r²SCAN molecular dynamics gives the recoil ejection of SiO from the surface of β-Si$_{3}$N$_{4}$(10$\bar{1}$0), initially bare, with 2 N replaced by 3 O at 0.8 per nm² (Si at z$_{top}$ − 1.21 Å (z$_{top}$ = highest atom), SiO kicked as one unit along the outward normal with its shared ligands, bonded to the surface via 3 Si-N and 1 O-Si, A = 1.32 nm², T = 0 K, 14.74 eV recoil, single trajectory) a vertical displacement of SiO at 6.9 fs of 0.53 Å, a vertical displacement of SiO at 15.03 fs of 1.05 Å, a vertical displacement of SiO at 25.76 fs of 1.54 Å, a vertical displacement of SiO at 41.68 fs of 2.05 Å, a vertical displacement of SiO at 62.26 fs of 2.54 Å and a vertical displacement of SiO at 84.2 fs of 3.03 Å.